Computed values

r2SCAN-D4//ωB97X-D3(BJ) gives gaseous SnCl3(NEtMe) (name: trichloro(ethylmethylamido)tin) (remark: not checked against measurements) an IE_v of 8.65 eV, a vertical first electron affinity of 0.58 eV, an adiabatic electron affinity of 2.10 eV and a vertical detachment energy of the anion of 3.12 eV. CCSD(T)//ωB97X-D3(BJ) predicts that gaseous MoOBr (name: bromooxomolybdenum) (remark: not checked against measurements) has an IE_v of 8.35 eV, an adiabatic ionization potential of 8.23 eV and a vertical first electron affinity of 1.47 eV. ωB97M-V//ωB97X-D3(BJ) predicts that gaseous GaF (name: gallium monofluoride) has an IE_v of 10.69 eV. B2GP-PLYP-D3(BJ)//ωB97X-D3(BJ) predicts that gaseous SbHF2 (name: difluorohydridoantimony) (remark: not checked against measurements) has an IE_v of 10.84 eV, an adiabatic ionisation potential (AIP) for forming the rearranged cation of 9.22 eV, an adiabatic electron affinity of 1.07 eV and a vertical detachment energy of the anion of 2.81 eV.